First-principles data

Formula  System  Theory  Remark  Result
O vacancy in the vicinity of the a-InGaZnO4/a-SiO2 interface (model no. 2)  mixed Ga/In coordination (3 Ga, 1 In), 5.5 Å inside a-InGaZnO4 from interface 2  HSE06  one site in one model; one charge is only metastable; not converged with the cell's size; a lower structure may be missing; this method missed its lab check; includes rebonding  vertical transition level relative to the a-InGaZnO4 valence band maximum, q = +1 → +2 1.77 eV; reorganisation energy released in charge state +2 after vertical charge transition from +1 1.97 eV; ΔQ between the relaxed geometries of charge states +2 and +1 17.1 amu^½ Å
interstitial O near the interface of amorphous Al2O3 on amorphous InGaZnO4  2.3 Å into the amorphous InGaZnO4 from interface 1, bonded to 2 O at charge +2, bonded to 2 Ga + 1 Zn at charge -2  HSE06  one site in one model; a metastable level; includes a wider rearrangement of the stack; the defect moves or rebonds away from this site; not converged with the cell's size; this method missed its lab check; includes rebonding  vertical transition level relative to the a-InGaZnO4 valence band maximum, q = -1 → -2 2.99 eV; reorganisation energy released in charge state -2 after vertical charge transition from -1 1.47 eV; vertical transition level relative to the a-InGaZnO4 valence band maximum, q = -2 → -1 0.37 eV; reorganisation energy released in charge state -1 after vertical charge transition from -2 1.14 eV; ΔQ between the relaxed geometries of charge states -1 and -2 3.6 amu^½ Å